Simulation summary

When TiHfN$_2$ (space group P3m1, no. 156) (+0.5% [1-100] uniaxial strain) is calculated with PBEsol, the average DOS within approximately ±0.4 eV of the Fermi level is 0.347 states/eV per atom, the elastic strain energy is 0.295 meV per atom and the uniaxial stress (tension positive) is 2.088 GPa.
We ran PBEsol on NiWSi$_4$ (space group C2/m, no. 12) and found that its average DOS within approximately ±0.4 eV of the Fermi level is 0.302 states/eV per atom.
We ran LAK on PbSi$_5$C$_3$Ge$_3$ (space group Cm, no. 8) and found that its average DOS within approximately ±0.4 eV of the Fermi level is 0.124 states/eV per atom.
When spinel VMg$_2$O$_4$ (magnetic moments reversed on every other (001) plane) is calculated with revPBE (remark: doubtful: the average over energy may be far from the value at the Fermi level itself, and can even change the other way), the average DOS within approximately ±0.4 eV of the Fermi level is 0.382 states/eV per atom.
We ran PBEsol on Nb$_7$TaC$_4$N$_4$ (space group C2, no. 5) (+0.8% (001) biaxial strain) and found that its average DOS within approximately ±0.4 eV of the Fermi level is 0.526 states/eV per atom, its elastic strain energy is 2.313 meV per atom and its mean in-plane stress σ$_∥$ (positive = tensile) is 4.339 GPa.
We ran r²SCAN on TaNbO4 (space group Pmmm) (-2.4% uniaxial strain along [010]) and found that its average DOS within approximately ±0.4 eV of the Fermi level is 0.423 states/eV per atom and its uniaxial stress (tension positive) is -10.60 GPa.
When Sn$_2$WZrSe$_4$S$_4$ (space group C2/m, no. 12) is calculated with r²SCAN (remark: doubtful: the average over energy may be far from the value at the Fermi level itself, and can even change the other way), the average DOS within approximately ±0.4 eV of the Fermi level is 0.393 states/eV per atom.
We ran PBEsol on ZrP2 (space group Pnma) (remark: doubtful: the average over energy may be far from the value at the Fermi level itself, and can even change the other way) and found that its average DOS within approximately ±0.4 eV of the Fermi level is 0.185 states/eV per atom.
When VW2MoSi8 (space group P2/m) is calculated with r²SCAN, the average DOS within approximately ±0.4 eV of the Fermi level is 0.237 states/eV per atom.
We ran PBE on SnAu (space group P3m1, no. 156) and found that its average DOS within approximately ±0.4 eV of the Fermi level is 0.406 states/eV per atom.
We ran PBE on VNbO$_4$ (space group I4$_1$md, no. 109) (-1.5% [001] uniaxial strain) and found that its average DOS within approximately ±0.4 eV of the Fermi level is 0.385 states/eV per atom, its spin polarization near E$_F$ is 73.73 % and its highest spin magnetic moment among all atomic sites is 1.600 μ_B.
We ran PW91 on hexagonal Laves phase Fe$_2$Nb and found that its average DOS within approximately ±0.4 eV of the Fermi level is 1.390 states/eV per atom, its spin polarization near E$_F$ is -5.24 % and its highest spin magnetic moment among all atomic sites is 1.342 μ_B.
We ran r²SCAN on NbTa$_5$C$_2$N$_4$ (space group Cm, no. 8) and found that its average DOS within approximately ±0.4 eV of the Fermi level is 0.214 states/eV per atom.
When Ge$_4$S$_6$TeSe (space group Pm, no. 6) (with the lattice vectors of Sn$_4$S$_6$TeSe) is calculated with LDA, the average DOS within approximately ±0.4 eV of the Fermi level is 0.313 states/eV per atom.
We ran PBEsol on MnFeCr4S8 (space group F-43m) (-1% uniaxial strain along [110]) (remark: not the ground state; doubtful: the average over energy may be far from the value at the Fermi level itself, and can even change the other way) and found that its average DOS within approximately ±0.4 eV of the Fermi level is 0.520 states/eV per atom and its spin polarization near E$_F$ is -21.27 %.
When Sn$_3$VS$_8$ (space group P2/m, no. 10) (-0.8% [010] uniaxial strain) is calculated with r²SCAN, the average DOS within approximately ±0.4 eV of the Fermi level is 0.261 states/eV per atom, the spin polarization near E$_F$ is 66.06 % and the highest spin magnetic moment among all atomic sites is 1.146 μ_B.
We ran LDA on Hf3V2Te10 (space group P-3m1) and found that its average DOS within approximately ±0.4 eV of the Fermi level is 0.576 states/eV per atom, its spin polarization near E$_F$ is 31.85 % and its highest spin magnetic moment among all atomic sites is 1.123 μ_B.
When Ni$_4$GeSi$_3$ (space group P2$_1$, no. 4) (P = 10 GPa) is calculated with r²SCAN, the average DOS within approximately ±0.4 eV of the Fermi level is 0.325 states/eV per atom.
We ran PBE on Ti$_8$CN$_7$ (space group Cmmm, no. 65) (+1% (001) biaxial strain) and found that its average DOS within approximately ±0.4 eV of the Fermi level is 0.411 states/eV per atom, its elastic strain energy is 3.597 meV per atom and its mean in-plane stress σ$_∥$ (positive = tensile) is 6.068 GPa.
When Nb$_3$Ta$_3$C$_2$P$_4$ (space group P-3m1, no. 164) (with the lattice vectors of Ta$_3$Nb$_3$C$_2$As$_4$) is calculated with r²SCAN, the average DOS within approximately ±0.4 eV of the Fermi level is 0.726 states/eV per atom.
We ran r²SCAN on TiNbCo4 (space group R-3m) (+2.25% shear strain between [1-100] and [0001]) and found that its average DOS within approximately ±0.4 eV of the Fermi level is 1.328 states/eV per atom, its elastic strain energy is 2.131 meV per atom and its stress in shear is 2.475 GPa.
We ran r²SCAN on CoCdO$_2$ (space group Pmc2$_1$, no. 26) (ferromagnetic order) and found that its average DOS within approximately ±0.4 eV of the Fermi level is 0.161 states/eV per atom, its spin polarization near E$_F$ is -75.26 % and its highest spin magnetic moment among all atomic sites is 2.640 μ_B.
When Ni$_5$PdCoFe$_7$ (space group P4mm, no. 99) (-1% (001) biaxial strain) is calculated with PBEsol, the average DOS within approximately ±0.4 eV of the Fermi level is 0.925 states/eV per atom, the spin polarization near E$_F$ is -25.88 %, the highest spin magnetic moment among all atomic sites is 2.626 μ_B, the elastic strain energy is 1.696 meV per atom and the mean in-plane stress σ$_∥$ (positive = tensile) is -2.265 GPa.
We ran r2SCAN+rVV10 on iron(II,III) sulfide (space group Fd-3m, no. 227) and found that its average DOS within approximately ±0.4 eV of the Fermi level is 0.624 states/eV per atom, its spin polarization near E$_F$ is -9.45 % and its highest spin magnetic moment among all atomic sites is 2.351 μ_B.
We ran PW91 on SnGeSe$_4$ (space group P2$_1$/c, no. 14) (+0.8% [010] uniaxial strain) (remark: doubtful) and found that its average DOS within approximately ±0.4 eV of the Fermi level is 0.211 states/eV per atom.
We ran LDA on Ir$_3$RuO$_8$ (space group C2/m, no. 12) (+1.5% shear deformation between [001] and [100]) and found that its average DOS within approximately ±0.4 eV of the Fermi level is 0.453 states/eV per atom, its elastic strain energy is 1.749 meV per atom and its stress in shear is 3.678 GPa.
When AsMnO$_3$ (space group I4mm, no. 107) is calculated with rev-vdW-DF2, the average DOS within approximately ±0.4 eV of the Fermi level is 0.282 states/eV per atom, the spin polarization near E$_F$ is 78.01 % and the highest spin magnetic moment among all atomic sites is 3.933 μ_B.
We ran SCAN on GeSi$_2$C$_2$Sn (space group P3m1, no. 156) and found that its average DOS within approximately ±0.4 eV of the Fermi level is 0.095 states/eV per atom.
We ran PBEsol on Nb$_5$TaC$_5$ (space group Cm, no. 8) and found that its average DOS within approximately ±0.4 eV of the Fermi level is 0.347 states/eV per atom.
When W$_2$Hf$_2$PbS$_6$ (space group P4/mmm, no. 123) is calculated with revPBE, the average DOS within approximately ±0.4 eV of the Fermi level is 0.326 states/eV per atom.
We ran BLYP on Al$_9$Fe$_2$Ba (space group P6/mmm, no. 191) (-1.5% (0001) biaxial strain) (remark: doubtful) and found that its average DOS within approximately ±0.4 eV of the Fermi level is 0.527 states/eV per atom.
When Ge2SbInTe5 (space group P3m1) (P3m1 order with 30% unlike pairs) is calculated with r2SCAN+rVV10, the average DOS within approximately ±0.4 eV of the Fermi level is 0.238 states/eV per atom and the relative energy taking the P3m1 atomic ordering with 20% unlike-species pairs as zero is 2.183 meV per atom.